compound & space group & functional & E$_f$ [eV atom⁻¹] \\
\hline
Tl$_3$AsSe$_4$ & Pnma, no. 62 & r²SCAN+rVV10 & -0.33 \\